We ran DFT-r2SCAN on IrCo3 (space group Pm-3m) and found that its net magnetization is 1.75 μB per atom.